Simulation summary

compound  symmetry  theory  remark  zone-centre transverse optical phonon frequency [cm⁻¹]
potassium triniobate  #63  HSEsol  the highest polar mode's  1033
YAG (Y3Al5O12)  Ia-3d  PBE  the highest polar mode's  755
α-molybdic anhydride  -  HSE06+D3  D3 may have made this false; the highest polar mode's  1103
inverse spinel magnesium ferrite  #74  PBE0  the highest polar mode's  693